First-principles data

- HfAg3S4 (P-43m): PBEsol (remark: without LO-TO splitting) top zone-centre optical mode 360 cm^-1